1. CsCuZnSe2 (Cmme, #67): PBEsol bulk modulus 23 GPa
2. Sn4PtS8Se2 (Cm, #8): HISS computed band gap 2.21 eV
3. SrAu2ZnSn (I-4m2, #119), Cu_{Zn} defect, site fraction 1/5: PBEsol substitution energy 0.46 eV
4. Pt3Pd7 (P-1, #2), Cu_{Pd} defect (site 1 of 4), site fraction 1/21: HSE06 density of states within about 0.4 eV of the Fermi level 1.104 states/eV per atom